Crystal & Symmetry & System & Method & Result \\
\hline
Au$_4$CuGa & No. 65 & - & MACE-MPA-0 (machine-learned potential) & shear modulus (Hill average) 15.77 GPa; Young's modulus (Hill average) 45.33 GPa; Poisson's ratio (Hill average) 0.437; longitudinal speed of sound in a polycrystal 3.039 km/s; transverse speed of sound in a polycrystal 1.016 km/s; elastic Debye temperature 134.7 K \\
D03 GaMn$_3$ & - & at p = 4 GPa & PBEsol+DMFT & largest lasting moment of a d shell in the paramagnet 2.819 μB; largest instantaneous moment of a d shell 3.180 μB \\